Task: estimate the DFT (LDA) result for cubic SiGeC4N8 [P-43m] (remark: doubtful).
Answer: directionally averaged hole effective mass (harmonic mean) 1.031 m₀